Simulation summary

HSE06+D3 gives HfCdTl2O4 in P2/m, No. 10 a formation energy from the elements of -1.74 eV/atom.
PBE gives B2 TlNd a formation energy from the elements of -0.39 eV/atom.